DFT results

We ran HSE06 (partly with r2SCAN force constants) + T-matrix and Boltzmann transport on the Nb_{C} defect in 3C-SiC (+3 charge state, Nb relaxes to an interstitial-like position next to the vacated site, phonon scattering by free carriers not included) (remark: the same calculation in r2SCAN missed its lab check on dopants that give free carriers; the defect's scattering is probably a little low; may not be converged in the phonon mesh; rough, as it's largely extrapolated to long waves) and found that its lattice part of the thermal conductivity at 300 K with 1 × 10²¹ defects per cm³ is 54.5 W/(m K).